{"formula": "C on Hf's site near the interface of monoclinic HfO2(001) on amorphous SiO2", "case": "site bonded to 7 O atoms, 0.4 Å on the monoclinic HfO2 side of interface 2", "xc": "DFT-HSE06", "remark": "one site in one model; includes a wider rearrangement of the stack; involves a charge at which the stack's own anions bond to each other; this method missed its lab check", "thermodynamic transition level ε(+2/0) referenced to the valence band maximum of monoclinic HfO2 [eV]": 1.08, "(+2/0) charge-state transition energy measured downward from the bottom of the monoclinic HfO2 conduction band [eV]": 4.60, "(+2/0) charge transition level above the VBM of amorphous SiO2 [eV]": 1.69, "conduction band minimum of amorphous SiO2 minus the (+2/0) charge transition level [eV]": 5.78}